First-principles data

| compound | case | theory | remark | core-electron binding energy shift ΔCEBE of In 3d from the In mean in the defect-free film [eV] |
|---|---|---|---|---|
| amorphous InGaZnO4 of low density (5.53 g/cm³) | In atom (neighbours O at 2.02, 2.10, 2.18 and 2.23 Å; H at 1.88 Å; nearest metal In at 3.24 Å; 1.88 Å from the defect) at an O vacancy holding two H (charge 0; as two H on metals; the missing O was bonded to 4 In; nearest metals In at 2.1 Å, In at 2.3 Å, In at 2.3 Å, In at 2.5 Å and Zn at 3.5 Å) | LAK ΔSCF on r2SCAN geometries | not checked against measurements; a learned potential made the glass; the structure isn't a minimum in HSE06 | 0.17 |
| amorphous In-Ga oxide (In:Ga = 3:1) | In atom (neighbours O at 2.10, 2.12, 2.15, 2.19, 2.22 and 2.41 Å; nearest metal Ga at 2.95 Å), defect-free, quenched sample 4 | LAK ΔSCF on r2SCAN geometries | not checked against measurements; a learned potential made the glass | -0.17 |
| amorphous In-Ga-Zn-O (In:Ga:Zn = 2:1:1) | In atom (neighbours O at 2.17, 2.20, 2.21, 2.28 and 2.32 Å; H at 1.79 Å; nearest metal Zn at 2.93 Å; 1.79 Å from the defect) at interstitial H (charge -1; as H on metal; nearest metals In at 1.8 Å, Zn at 2.0 Å, In at 2.8 Å, In at 2.9 Å and Ga at 2.9 Å) | LAK ΔSCF on r2SCAN geometries | not checked against measurements; a learned potential made the glass; usually not the lowest form at this charge; without the cell's charged background, about 0.2 eV higher per unit of positive charge | -0.10 |
| a-In-Ga-O (cation ratio In:Ga = 1:1) | In atom (with a share of the trapped electrons; neighbours O at 2.11 and 2.18 Å; nearest metal In at 2.83 Å; 1.76 Å from the defect) at an O vacancy holding one H (charge -1; as H on metal; the missing O was bonded to 2 In and 1 Ga; nearest metals In at 1.8 Å, In at 2.1 Å, Ga at 2.1 Å, In at 3.7 Å and Ga at 3.7 Å) | HSE06 ΔSCF on r2SCAN geometries | not checked against measurements; a learned potential made the glass; metals trap two of the electrons, and in HSE06 such forms are almost never as stable as charge +1; without the cell's charged background, about 0.2 eV higher per unit of positive charge | -0.34 |
| amorphous In-Ga-Zn oxide (In:Ga:Zn = 1:1:2) | In atom (neighbours O at 2.17, 2.24, 2.27, 2.31 and 2.37 Å; H at 1.76 Å; nearest metal In at 3.33 Å; 1.76 Å from the defect) at an O vacancy holding two H (charge 0; as two H on metals; the missing O was bonded to 2 In and 2 Zn; nearest metals Zn at 1.8 Å, In at 2.2 Å, In at 2.4 Å, Zn at 3.0 Å and Ga at 3.4 Å) | HSE06 ΔSCF on r2SCAN geometries | not checked against measurements; a learned potential made the glass | 0.12 |
| amorphous In-Zn oxide (In:Zn = 1:1) | In atom (neighbours O at 2.16, 2.20, 2.22, 2.23 and 2.23 Å; H at 1.90 Å; nearest metal In at 3.19 Å; 1.9 Å from the defect) at an O vacancy holding two H (charge 0; as two H on metals; the missing O was bonded to 4 In; nearest metals In at 2.1 Å, In at 2.1 Å, In at 2.3 Å, In at 2.5 Å and In at 3.5 Å) | LAK ΔSCF on r2SCAN geometries | not checked against measurements; a learned potential made the glass; includes a lasting rearrangement of the glass | 0.15 |
| amorphous In-Ga-Zn-O (In:Ga:Zn = 4:2:3) | In atom (neighbours O at 2.09, 2.09, 2.12, 2.17 and 2.20 Å; nearest metal In at 3.05 Å; 2.41 Å from the defect) at interstitial H (charge +1; as a hydroxyl; nearest metals Zn at 2.4 Å, In at 2.4 Å, In at 2.7 Å, In at 2.8 Å and In at 3.0 Å) | LAK ΔSCF on r2SCAN geometries | not checked against measurements; a learned potential made the glass; without the cell's charged background, about 0.2 eV higher per unit of positive charge | -0.24 |
| a-In-Zn-O (cation ratio In:Zn = 1:3) | In atom (with a share of the trapped electrons; neighbours O at 2.11, 2.21, 2.30 and 2.38 Å; nearest metal Zn at 2.86 Å; 1.42 Å from the defect) at an O vacancy holding one H (charge -1; as H on metal; the missing O was bonded to 1 In and 3 Zn; nearest metals In at 1.4 Å, Zn at 1.8 Å, Zn at 2.1 Å, Zn at 2.7 Å and Zn at 3.3 Å) | LAK ΔSCF on r2SCAN geometries | not checked against measurements; a learned potential made the glass; it may ionize in a larger cell; metals trap two of the electrons, and in HSE06 such forms are almost never as stable as charge +1; without the cell's charged background, about 0.2 eV higher per unit of positive charge | -0.57 |